Q: What does hybrid DFT (HSE06) give for Ag₂BaSb₂ (#139)?
A: The calculated VBM–CBM gap is 0.00 eV.

Q: What does DFT (PBEsol) give for GaGeHf₄ (#127) (2 + 2 superlattice)?
A: The calculated VBM–CBM gap is 0.00 eV.

Task: estimate the HSE12s result for a 2D form of H₂S₂Sr (two layers, parallel, H over Sr).
Answer: calculated VBM–CBM gap 4.86 eV

Task: estimate the DFT (r2SCAN) result for Cu₆GeSi (#11) (2 + 2 superlattice).
Answer: calculated VBM–CBM gap 0.00 eV

Q: What does rev-vdW-DF2 give for Br₂I₂Ti (#65)?
A: The calculated VBM–CBM gap is 0.19 eV.

Task: estimate the hybrid DFT (HSE06) result for Y2AuMg (Fm-3m).
Answer: calculated VBM–CBM gap 0.00 eV

Task: estimate the hybrid DFT (HSE06) result for As₂BaCaCd₂MgSb₂Sr (#8) (1 + 1 superlattice).
Answer: calculated VBM–CBM gap 0.84 eV

Task: estimate the hybrid DFT (HSE06) result for KNaTe (#129).
Answer: calculated VBM–CBM gap 2.78 eV

Q: What does r²SCAN+rVV10 give for a 2D form of Mn₂SSe₂ (two layers, turned 180°, Se over Se)?
A: The calculated VBM–CBM gap is 0.00 eV.

Task: estimate the DFT (r2SCAN) result for Al₃AsGa₃N₃P₂ (#6) (1 + 1 superlattice) (remark: doubtful: the gap is so narrow that the bands may be crossed or inverted).
Answer: calculated VBM–CBM gap 0.10 eV

Q: What does hybrid DFT (HSE06) give for CoInSn (#127) (1 + 1 superlattice)?
A: The calculated VBM–CBM gap is 0.00 eV.

Q: What does MN12-SX give for Ga₄S₂SeTe (#156) (1 + 1 superlattice)?
A: The calculated VBM–CBM gap is 1.25 eV.